With PBEsol, we obtain for Cu_Mg in SnMgAs2 (R3m) (1 out of 7) a ΔE_sub of 1.3 eV.

With SevenNet-l3i5 (machine-learned potential), we obtain for AlIn2As2Sb (Imm2) a cell volume per atom of 30 Å^3/atom.

Calculations on the (11-20) surface of In4GaSb5 (R3m) (7.0 Å film) with PBE yield an electron affinity of 4.3 eV.

With LDA, we obtain for ordered Sn0.25Si0.75 (Cm) a cell volume per atom of 23 Å^3/atom.

Calculations on an Al3NiPt(11-20) slab (P3m1) (thickness t = 4.1 Å) with PBE yield a mean nearest-neighbor separation of 2.492 Å, a geometric slab thickness excluding atomic radii of 2.176 Å and a min. internuclear distance of 2.476 Å.

With PBE+SOC, we obtain for a (110)-cut slab of RuHf (approximately 9 Å thick, with Ti on the outermost Hf sites) a workfunction of 4.0 eV.

Calculations on ordered Ga0.25Al0.75Sb0.75As0.25 (Amm2) with r2SCAN yield a cell volume per atom of 28 Å^3/atom.

Calculations on Ge_P in Li3PS4 (Fmm2) (biaxially strained by -0.75% in the ordered crystal's own (110) plane, 1 out of 4) with PBE+D3(BJ) yield a theoretical widest band gap in the vicinity of the Fermi level of 2.805 eV and a theoretical energy separation between the highest filled and lowest empty states of 0.000 eV.

With PBEsol, we obtain for Ba substituting for Cs in tetragonal CsHF2 (I4/mcm) (1 in 8) (remark: doubtful: it includes the strain energy of another functional's geometry) a ΔE_sub of 0.7 eV.

Calculations on neutral V_Mo (site 2 of 4) in ordered MoS0.25Se1.75 (P3m1) (36-atom cell, chemical potentials of the pure elements) with PET-OMat-S (machine-learned potential) (remark: doubtful: it includes the strain energy of another functional's geometry) yield a formation energy E_f of 4.6 eV.

With PBE, we obtain for an Al2CuCo(100) slab (Pmn2_1) (thickness t = 6.2 Å) (remark: doubtful: it includes the strain energy of another functional's geometry) a surface energy of 1.4 J m⁻².

With PBE, we obtain for F substituting for O (site 6 of 6) in HfZr3O8 (Pmm2) (1 in 16) an a-axis lattice constant of 3.443 Å, a unit cell dimension b of 7.764 Å, a unit cell dimension c of 5.206 Å, an avg. dopant–NN distance (2 neighbors) of 2.245 Å and an atomic volume change ΔΩ/Ω0 of 0.909 %.

Calculations on P_N in MoTi2CN2 (P-6m2) (1 out of 8) with PBEsol yield a ΔE_sub of 2.5 eV.

Calculations on the (11-20) surface of LaAgO2 (R-3m) (5.7 Å film) with HSE06@PBE yield a theoretical band gap of 3.5 eV.

Calculations on a (001)-cut slab of NbH (approximately 8 Å thick, with Br on the outermost H sites) with PBEsol yield a workfunction of 3.8 eV.

With LDA, we obtain for a HfTiCrN3(110) slab (I4mm) (thickness t = 6.5 Å) a workfunction of 3.1 eV.

With PBEsol, we obtain for WK2BrCl5 (I4mm) (remark: doubtful: it includes the strain energy of another functional's geometry) a ΔEf of -1.3 eV/atom.

Calculations on ordered Hf0.75Zr0.25S0.25Se1.75 (Cm) with PET-MAD-S 1.6+D3(BJ) (machine-learned potential) yield a polycrystalline shear modulus in the Voigt-Reuss-Hill approximation of 22.21 GPa, a Young's modulus E in the Hill approximation of 54.38 GPa and a ν_VRH of 0.224.

In the lab, Fe2O3 (R-3c) shows an ordered moment of 4.9 μB (α, for Fe, 4.2 K). Calculations on Fe2O3 (R-3c) with r2SCAN+rVV10 yield an electronic DOS in a window of about ±0.2 eV centered on the Fermi energy of 0.573 states/eV per atom, a spin polarisation of the electronic states near the Fermi level of 35.78 % and a maximum local spin moment of 3.343 μB.

Calculations on ordered ZnS0.8Te0.2 (I-4m2) with LDA yield a ΔEf of -0.8 eV/atom.

With PBEsol, we obtain for hexagonal MoSi2 a theoretical energy separation between the highest filled and lowest empty states of 0.035 eV.

Calculations on a half-Heusler PtTiGe(110) slab (thickness t = 6.2 Å) with LDA yield a mean nearest-neighbor separation of 2.488 Å, a geometric slab thickness excluding atomic radii of 4.242 Å and a min. internuclear distance of 2.447 Å.

Calculations on IrPtSi2 (P21/m) with PBE yield a cell volume per atom of 15 Å^3/atom.

With BLYP, we obtain for neutral V_W (next to 6 Ge and 4 Si) in ordered WGe0.75Si1.25 (Amm2) (cell size N_atoms = 24) an electronic DOS in a window of about ±0.4 eV centered on the Fermi energy of 0.236 states/eV per atom.